## Ru6Pt (C2/m, #12)
PBEsol results
a: 8.884 Å
unit cell dimension b: 2.673 Å
c: 8.050 Å
mass density: 14.00 g/cm³
⟨d_NN⟩: 2.639 Å
conventional unit cell angle β: 95.78 deg

## AgAl (C2/m), (100) surface, 8.2 Å film
HSEsol results
remark: doubtful: it includes the strain energy of another functional's geometry
surface energy per unit area: 1.23 J/m^2

## AuSnBi (110) (F-43m, #216), 7.2 Å thick
r²SCAN results
DOS within ~0.2 eV of E_F: 0.280 states/eV per atom

## CsPb2Cl5 (Immm, #71)
r²SCAN+rVV10 results
calculated lowest direct bandgap: 3.895 eV